Calculated properties

compound; symmetry; theory; result
Al2GdZn2; Fmmm; MACE-MPA-0 (machine-learned potential); V/N 19 Å^3/atom
Au5InMn; P4/mmm; DFT (r2SCAN); "electronic DOS in a window of about ±0.4 eV centered on the Fermi energy 0.378 states/eV per atom; spin polarization near the Fermi level -15.38 %; largest on-site spin moment 4.463 μ_B"